Simulation summary

Q: What does PBEsol ΔSCF on r2SCAN geometries give for V_{O}–Y_{Hf} in monoclinic hafnium oxide [P2_1/c, No. 14] (charge -1, on the O site with 3 Hf at 2.04 to 2.14 Å, atom: Y with 6 O at 2.16 to 2.40 Å, part of the defect) (remark: such values missed their lab check, which had only other elements)?
A: The Y 3d BE shift referenced to the yttrium-on-hafnium defect with charge -1 is -0.22 eV.

Task: estimate the PBEsol ΔSCF on r2SCAN geometries result for Y_{Al}–Si_{Al} in wurtzite aluminum nitride [P6_3mc, No. 186] (charge -1, atom: Y with 5 N at 2.16 to 2.94 Å and 1 Si at 2.72 Å, part of the defect) (remark: such values missed their lab check, which had only other elements).
Answer: Y 3d BE shift referenced to the yttrium-on-aluminum defect with charge 0 -1.19 eV

Q: What does PBEsol ΔSCF on r2SCAN geometries give for H_{i}–V_{O} in cubic yttrium oxide (charge +1, atom: Y with 5 O at 2.19 to 2.30 Å and 1 H at 2.38 Å, 2.4 Å from the defect) (remark: such values missed their lab check, which had only other elements; the H fills the vacancy)?
A: The Y 3d XPS chemical shift vs. the equivalent site in the defect-free crystal is 0.39 eV and the Y 3d XPS chemical shift vs. the mean of all yttrium sites in the defect-free crystal is 0.37 eV.

Q: What does PBEsol ΔSCF on r2SCAN geometries give for Y on La's site next to a vacancy of O in hexagonal La2O3 [P-3m1] (charge 0, on the O site with 6 La at 2.73 Å, atom: Y with 6 O at 2.22 to 2.80 Å, part of the defect) (remark: such values missed their lab check, which had only other elements; less sure, as charge may have moved towards the hole)?
A: The Y 3d BE shift referenced to the yttrium-on-lanthanum defect with charge 0 is -0.49 eV.

Q: What does HSE06 ΔSCF on r2SCAN geometries give for Y_{Al}–Si_{Al} in α-alumina [R-3c, No. 167] (charge -1, atom: Y with 6 O at 2.15 to 2.22 Å and 1 Si at 2.61 Å, part of the defect) (remark: such values missed their lab check, which had only other elements)?
A: The Y 3d BE shift referenced to the yttrium-on-aluminum defect with charge 0 is -2.31 eV.

Q: What does PBEsol ΔSCF on r2SCAN geometries give for V_{O}–Y_{Zr} in zircon (ZrSiO4) (charge +1, atom: Y with 7 O at 2.15 to 2.38 Å, part of the defect) (remark: such values missed their lab check, which had only other elements)?
A: The Y 3d BE shift referenced to the yttrium-on-zirconium defect with charge -1 is 0.94 eV.